[DFT (r2SCAN)] TaNb3AsP3 (space group Cm): average volume per atom = 16.3 Å³ per atom
[r2SCAN+D3(BJ)] CsNaZnS2 (space group C2/c): CBM effective mass = 0.28 m_e